Calculated properties

[r²SCAN+rVV10] gallium- and chlorine-doped TiO2 anatase (1 Ga in place of titanium and 1 Cl in place of oxygen in 16 formula units), most stable arrangement identified, P1 cell fully relaxed at 0 GPa (remark: not checked against measurements): O-projected weight of the valence band edge = 0.96, Ti-projected weight of the conduction band edge = 0.97